{"formula": "freestanding ZrO₂ membrane with (011) faces and 8 cation layers, derived from the polar oIII polymorph (Pca2_1)", "case": "polar c axis, in-plane lattice parameters relaxed, as-cut surface areas, clean surfaces, faces labeled by the as-cut polarization", "xc": "r2SCAN+rVV10", "remark": "not checked against measurements; the film left that phase as it relaxed, and what it became depends on the search", "mean bond length of O bound to 3 cations (at the polarization's positive face) [Å]": 2.14, "mean Bader charge of O bound to 3 cations (at the polarization's positive face) [e]": -1.32}
{"formula": "freestanding Hf₀.₅Zr₀.₅O₂ membrane with (111) faces and 5 cation layers, derived from the polar oIII polymorph (Pca2_1)", "case": "polar axis [001], Hf planes alternating with Zr planes, NH-for-O substitution at a coverage of 4 per 45 Å² on each surface", "xc": "r2SCAN+rVV10", "remark": "not checked against measurements", "mean bond length of O bound to 3 cations (at the polarization's positive face) [Å]": 2.15, "mean Bader charge of O bound to 3 cations (at the polarization's positive face) [e]": -1.35, "mean bond length of O bound to 4 cations (at the polarization's positive face) [Å]": 2.20, "mean Bader charge of O bound to 4 cations (at the polarization's positive face) [e]": -1.36}